Crystal, Case, Theory, Remark, "Relative energy of substitutional H, referenced to the most stable H state there [eV]", Energy of the H interstitial relative to the lowest-energy H configuration there [eV]
H diffusion along the coincidence interface of Rh(111) with two sheets of graphene, "matched at 13:16 surface cells, rotated by 13.9°, graphene strained by -1.6% and -1.6%", rev-vdW-DF2, the same calculation in r2SCAN missed its lab check; an idealized interface, 1.29, 0.00